First-principles data

YTaCo4B4 in P4/mmm by r2SCAN -> magnetic moment 0.00 μB per atom
eta2-CuAl by r2SCAN -> magnetic moment 0.00 μB per atom
CaMg3Au2 in Pmc21 by r2SCAN -> magnetic moment 0.00 μB per atom
B19 MoRh by r2SCAN -> magnetic moment 0.00 μB per atom
La3YS6 in R-3 by r2SCAN+rVV10 -> magnetic moment 0.00 μB per atom
CuAlGeS4 in I-4 by r2SCAN+rVV10 -> magnetic moment 0.00 μB per atom
ScIn3N4 in Cm by r2SCAN -> magnetic moment 0.00 μB per atom
PtAg3 in Pm-3m by r2SCAN -> magnetic moment 0.00 μB per atom
Cd3Al2Ge3O12 in Ia-3d by r2SCAN -> magnetic moment 0.00 μB per atom
Ti3SnN in Pm-3m by r2SCAN -> magnetic moment 0.58 μB per atom
Cs3Bi in Fm-3m by r2SCAN+rVV10 -> magnetic moment 0.00 μB per atom
Ba8Sb10O27 in R-3 by r2SCAN -> magnetic moment 0.00 μB per atom
ZrTiIr in I4mm by r2SCAN -> magnetic moment 0.00 μB per atom
CdInAsS in R3m by HSE06 -> magnetic moment 0.00 μB per atom
Cd4BeTe5 in I-4 by r2SCAN+rVV10 -> magnetic moment 0.00 μB per atom
marcasite-type NiSe2 by r2SCAN -> magnetic moment 0.00 μB per atom
Rb2P2S6 in Immm by r2SCAN+rVV10 -> magnetic moment 0.00 μB per atom
TaNb12In3 in Pmmm by r2SCAN -> magnetic moment 0.00 μB per atom
AgZn2GaTe4 in Cm by r2SCAN+rVV10 -> magnetic moment 0.00 μB per atom
1T-LiTiS2 in P-3m1 by r2SCAN+rVV10 (remark: the magnetic order is undecided) -> magnetic moment 0.21 μB per atom
HfSiO4 in I41/amd by r2SCAN0 -> magnetic moment 0.00 μB per atom
Sr2La2MgTi3O12 in P1 by HSE06 -> magnetic moment 0.00 μB per atom
YSi2 in Cmmm by r2SCAN -> magnetic moment 0.00 μB per atom
Gd2Cu2As3O in P21/m by r2SCAN (remark: the magnetic order is undecided) -> magnetic moment 0.00 μB per atom